Calculated properties

## monoclinic GaAu₆Cu₅ (space group P2/m, #10)
r2SCAN results
average Cu Bader charge: 0.36 e
average Au Bader charge: -0.42 e
average Ga Bader charge: 0.75 e

## MgPd4Cu (space group C2/m)
r2SCAN results
average Mg Bader charge: 1.60 e
average Pd Bader charge: -0.44 e
average Cu Bader charge: 0.15 e

## monoclinic ZrScS₃ (space group P2₁/m, #11)
r2SCAN results
average Sc Bader charge: 1.79 e
average Zr Bader charge: 2.01 e
average S Bader charge: -1.27 e

## tetragonal Sn₄Pd₁₅Fe (space group P4/mmm, #123)
r2SCAN results
average Fe Bader charge: 0.86 e
average Pd Bader charge: -0.29 e
average Sn Bader charge: 0.87 e

## K3NaMg2Pb2 (space group Pm)
r2SCAN results
average K Bader charge: 0.72 e
average Na Bader charge: 0.77 e
average Mg Bader charge: 0.99 e
average Pb Bader charge: -2.46 e

## tetragonal Sn₂Pd₉Te (space group P4/mmm, #123)
r2SCAN results
average Pd Bader charge: -0.23 e
average Sn Bader charge: 0.87 e
average Te Bader charge: 0.28 e

## tetragonal ordered Mg₀.₄Cd₀.₆Se (space group I4̄m2, #119)
r²SCAN+rVV10 results
average Mg Bader charge: 1.65 e
average Cd Bader charge: 0.81 e
average Se Bader charge: -1.15 e

## monoclinic CrTlI₄ (space group C2/c, #15)
r²SCAN+U+rVV10 results
average Tl Bader charge: 0.64 e
average Cr Bader charge: 1.25 e
average I Bader charge: -0.47 e

## VFe2Al5 (space group I4/mmm)
r2SCAN results
average V Bader charge: -0.06 e
average Fe Bader charge: -1.16 e
average Al Bader charge: 0.48 e

## α-praseodymium metaborate
r2SCAN results
average Pr Bader charge: 2.36 e
average B Bader charge: 2.44 e
average O Bader charge: -1.61 e

## rhombohedral V₃CrGaSe₈ (space group R3m, #160)
r2SCAN results
average Ga Bader charge: 1.08 e
average Cr Bader charge: 1.24 e
average V Bader charge: 1.39 e
average Se Bader charge: -0.81 e

## orthorhombic CoVTi (space group Amm2, #38)
r2SCAN results
average Ti Bader charge: 1.23 e
average V Bader charge: 0.03 e
average Co Bader charge: -1.26 e

## SrRu2O8 (space group C2/c)
r2SCAN results
average Sr Bader charge: 1.74 e
average Ru Bader charge: 2.30 e
average O Bader charge: -0.79 e

## BaPr2NiO5 (space group Immm)
r²SCAN+U results
average Ba Bader charge: 1.56 e
average Pr Bader charge: 2.12 e
average Ni Bader charge: 1.25 e
average O Bader charge: -1.41 e

## monoclinic W₂CuLuO₈ (space group P2/c, #13)
r2SCAN results
average Lu Bader charge: 2.30 e
average Cu Bader charge: 0.96 e
average W Bader charge: 3.05 e
average O Bader charge: -1.17 e

## NiPt5Bi (space group P4/mmm)
r2SCAN results
average Ni Bader charge: 0.60 e
average Pt Bader charge: -0.28 e
average Bi Bader charge: 0.81 e